Calculated properties

compound & symmetry & system & functional & remark & result \\
\hline
BaPb & Cmcm & r2SCAN structure, axes c < a < b & r²SCAN + SOC & - & specific Sharvin conductance, (111) plane 0.141 ×10¹⁵ S/m² \\
Mg2Ir5AlB2 & P4/mbm & r2SCAN structure & DFT-PBEsol & - & specific Sharvin conductance, (001) plane 0.648 ×10¹⁵ S/m²; specific Sharvin conductance, (100) plane 0.383 ×10¹⁵ S/m²; specific Sharvin conductance, (110) plane 0.363 ×10¹⁵ S/m²; specific Sharvin conductance, (101) plane 0.630 ×10¹⁵ S/m²; specific Sharvin conductance, (111) plane 0.620 ×10¹⁵ S/m² \\
orthorhombic Na$_3$B$_{20}$ & Cmmm & r2SCAN structure, axes c < a < b & DFT-PBEsol & - & specific Sharvin conductance, (111) plane 0.230 ×10¹⁵ S/m² \\
CaCu5-type LaCu$_5$ & P6/mmm & r2SCAN structure & LAK & - & specific Sharvin conductance, (0001) plane 0.903 ×10¹⁵ S/m²; specific Sharvin conductance, (10$\bar{1}$0) plane 0.582 ×10¹⁵ S/m²; specific Sharvin conductance, (11$\bar{2}$0) plane 0.592 ×10¹⁵ S/m²; specific Sharvin conductance, (10$\bar{1}$1) plane 0.831 ×10¹⁵ S/m² \\
tetragonal Ta$_3$Ru$_5$B$_2$ & P4/mbm & r2SCAN structure & DFT-PBEsol & - & specific Sharvin conductance, (001) plane 0.345 ×10¹⁵ S/m²; specific Sharvin conductance, (100) plane 0.0506 ×10¹⁵ S/m²; specific Sharvin conductance, (110) plane 0.0556 ×10¹⁵ S/m²; specific Sharvin conductance, (101) plane 0.329 ×10¹⁵ S/m²; specific Sharvin conductance, (111) plane 0.315 ×10¹⁵ S/m² \\
Ba2Pd5Ge4 & Cmce & r2SCAN structure, axes c < a < b & DFT-r2SCAN & - & specific Sharvin conductance, (001) plane 0.310 ×10¹⁵ S/m²; specific Sharvin conductance, (100) plane 0.245 ×10¹⁵ S/m²; specific Sharvin conductance, (010) plane 0.191 ×10¹⁵ S/m²; specific Sharvin conductance, (110) plane 0.227 ×10¹⁵ S/m²; specific Sharvin conductance, (101) plane 0.304 ×10¹⁵ S/m²; specific Sharvin conductance, (011) plane 0.292 ×10¹⁵ S/m² \\
Li4La3Ge4 & Immm & r2SCAN structure, axes a < b < c & DFT-PBEsol & - & specific Sharvin conductance, (111) plane 0.243 ×10¹⁵ S/m² \\
Bi2Te3-type In2Te3 & R-3m & r2SCAN structure & DFT-HSE06 & without dispersion, so weakly bound layers or chains may lie too far apart & specific Sharvin conductance, (0001) plane 0.127 ×10¹⁵ S/m²; specific Sharvin conductance, (10$\bar{1}$0) plane 0.0738 ×10¹⁵ S/m²; specific Sharvin conductance, (11$\bar{2}$0) plane 0.0734 ×10¹⁵ S/m²; specific Sharvin conductance, (10$\bar{1}$1) plane 0.0751 ×10¹⁵ S/m² \\
orthorhombic Lu$_3$Cu$_4$Si$_4$ & Immm & r2SCAN structure, axes a < b < c & LAK & - & specific Sharvin conductance, (001) plane 0.194 ×10¹⁵ S/m²; specific Sharvin conductance, (100) plane 0.325 ×10¹⁵ S/m²; specific Sharvin conductance, (010) plane 0.241 ×10¹⁵ S/m²; specific Sharvin conductance, (110) plane 0.321 ×10¹⁵ S/m²; specific Sharvin conductance, (101) plane 0.317 ×10¹⁵ S/m²; specific Sharvin conductance, (011) plane 0.243 ×10¹⁵ S/m² \\
orthorhombic ZrNiSb & Pnma & r2SCAN structure, axes b < a < c & DFT-PBEsol & - & specific Sharvin conductance, (111) plane 0.339 ×10¹⁵ S/m² \\
hexagonal SrNi$_2$Al$_9$ & P6/mmm & r2SCAN structure & LAK & - & specific Sharvin conductance, (0001) plane 0.425 ×10¹⁵ S/m²; specific Sharvin conductance, (10$\bar{1}$0) plane 0.353 ×10¹⁵ S/m²; specific Sharvin conductance, (11$\bar{2}$0) plane 0.354 ×10¹⁵ S/m²; specific Sharvin conductance, (10$\bar{1}$1) plane 0.416 ×10¹⁵ S/m² \\
tetragonal HfVSi & P4/nmm & r2SCAN structure & DFT-PBEsol & - & specific Sharvin conductance, (001) plane 0.289 ×10¹⁵ S/m²; specific Sharvin conductance, (100) plane 0.547 ×10¹⁵ S/m²; specific Sharvin conductance, (110) plane 0.479 ×10¹⁵ S/m²; specific Sharvin conductance, (101) plane 0.503 ×10¹⁵ S/m²; specific Sharvin conductance, (111) plane 0.469 ×10¹⁵ S/m² \\
Heusler LiNi$_2$Sn & - & - & DFT-HSE06 & not checked against measurements; the lattice has imaginary phonons at 295 K in one or more functionals; this method has a lower state, which isn't used & specific Sharvin conductance, (001) plane 1.00 ×10¹⁵ S/m²; specific Sharvin conductance, (110) plane 1.01 ×10¹⁵ S/m²; specific Sharvin conductance, (111) plane 1.05 ×10¹⁵ S/m²; average Sharvin conductance per unit area over all plane orientations 1.02 ×10¹⁵ S/m² \\
hexagonal La$_3$TiSb$_5$ & P6$_3$/mcm & r2SCAN structure & DFT-HSE06 & without dispersion, so weakly bound layers or chains may lie too far apart & specific Sharvin conductance, (0001) plane 0.300 ×10¹⁵ S/m²; specific Sharvin conductance, (10$\bar{1}$0) plane 0.154 ×10¹⁵ S/m²; specific Sharvin conductance, (11$\bar{2}$0) plane 0.156 ×10¹⁵ S/m²; specific Sharvin conductance, (10$\bar{1}$1) plane 0.276 ×10¹⁵ S/m² \\
tetragonal ScCu$_2$Si$_2$ & I4/mmm & r2SCAN structure & LAK & - & specific Sharvin conductance, (001) plane 0.389 ×10¹⁵ S/m²; specific Sharvin conductance, (100) plane 0.414 ×10¹⁵ S/m²; specific Sharvin conductance, (110) plane 0.401 ×10¹⁵ S/m²; specific Sharvin conductance, (101) plane 0.414 ×10¹⁵ S/m²; specific Sharvin conductance, (111) plane 0.399 ×10¹⁵ S/m² \\
orthorhombic zirconium disilicide & Cmcm & - & r²SCAN + SOC & not checked against measurements & specific Sharvin conductance, (111) plane 0.340 ×10¹⁵ S/m²; average Sharvin conductance per unit area over all plane orientations 0.310 ×10¹⁵ S/m² \\
orthorhombic Sc$_3$RuC$_4$ & Immm & r2SCAN structure, axes a < b < c & DFT-HSE06 & the lattice has imaginary phonons at 295 K in one or more functionals & specific Sharvin conductance, (111) plane 0.336 ×10¹⁵ S/m² \\
cubic La$_3$Ga & Pm$\bar{3}$m & r2SCAN structure & r²SCAN + SOC & the lattice has imaginary phonons at 295 K in one or more functionals & specific Sharvin conductance, (001) plane 0.652 ×10¹⁵ S/m²; specific Sharvin conductance, (110) plane 0.670 ×10¹⁵ S/m²; specific Sharvin conductance, (111) plane 0.678 ×10¹⁵ S/m² \\
CaGa2Al2 & I4/mmm & r2SCAN structure & LAK & - & specific Sharvin conductance, (001) plane 0.283 ×10¹⁵ S/m²; specific Sharvin conductance, (100) plane 0.450 ×10¹⁵ S/m²; specific Sharvin conductance, (110) plane 0.457 ×10¹⁵ S/m²; specific Sharvin conductance, (101) plane 0.428 ×10¹⁵ S/m²; specific Sharvin conductance, (111) plane 0.447 ×10¹⁵ S/m² \\
orthorhombic KGa & Pnma & r2SCAN structure, axes b < c < a & DFT-HSE06 & this method found a gap on its coarse mesh, which may be false & specific Sharvin conductance, (001) plane 0.0496 ×10¹⁵ S/m²; specific Sharvin conductance, (100) plane 0.0420 ×10¹⁵ S/m²; specific Sharvin conductance, (010) plane 0.276 ×10¹⁵ S/m²; specific Sharvin conductance, (110) plane 0.252 ×10¹⁵ S/m²; specific Sharvin conductance, (101) plane 0.0500 ×10¹⁵ S/m²; specific Sharvin conductance, (011) plane 0.227 ×10¹⁵ S/m² \\
LiBi & P4/mmm & r2SCAN structure & DFT-r2SCAN & - & specific Sharvin conductance, (001) plane 0.422 ×10¹⁵ S/m²; specific Sharvin conductance, (100) plane 0.767 ×10¹⁵ S/m²; specific Sharvin conductance, (110) plane 0.866 ×10¹⁵ S/m²; specific Sharvin conductance, (101) plane 0.706 ×10¹⁵ S/m²; specific Sharvin conductance, (111) plane 0.831 ×10¹⁵ S/m² \\
tetragonal PdPb$_2$ & I4/mcm & r2SCAN structure & r²SCAN + SOC & - & specific Sharvin conductance, (001) plane 0.477 ×10¹⁵ S/m²; specific Sharvin conductance, (100) plane 0.542 ×10¹⁵ S/m²; specific Sharvin conductance, (110) plane 0.533 ×10¹⁵ S/m²; specific Sharvin conductance, (101) plane 0.519 ×10¹⁵ S/m²; specific Sharvin conductance, (111) plane 0.519 ×10¹⁵ S/m² \\
hcp osmium & - & - & TASK & not checked against measurements & specific Sharvin conductance, (0001) plane 1.44 ×10¹⁵ S/m²; specific Sharvin conductance, (10$\bar{1}$0) plane 1.13 ×10¹⁵ S/m²; specific Sharvin conductance, (11$\bar{2}$0) plane 1.19 ×10¹⁵ S/m²; specific Sharvin conductance, (10$\bar{1}$1) plane 1.35 ×10¹⁵ S/m²; average Sharvin conductance per unit area over all plane orientations 1.35 ×10¹⁵ S/m² \\
D024 HfPt$_3$ & - & r2SCAN structure & DFT-HSE06 & - & specific Sharvin conductance, (0001) plane 0.131 ×10¹⁵ S/m²; specific Sharvin conductance, (10$\bar{1}$0) plane 0.0848 ×10¹⁵ S/m²; specific Sharvin conductance, (11$\bar{2}$0) plane 0.0857 ×10¹⁵ S/m²; specific Sharvin conductance, (10$\bar{1}$1) plane 0.0977 ×10¹⁵ S/m² \\